| crystal | space group | system | functional | result |
|---|---|---|---|---|
| In4SeS | Amm2 | +1.5% biaxial strain in the (001) plane | MACE-MPA-0 (machine-learned potential) | elastic strain energy 1.347 meV per atom; average in-plane stress (tensile positive) 0.515 GPa |
| ordered CdS0.5Se0.25Te0.25 | P3m1 | ε_[0001] = -3%, uniaxial | MACE-MPA-0 (machine-learned potential) | elastic strain energy 4.367 meV per atom; applied uniaxial stress (σ > 0 for tension) -1.510 GPa |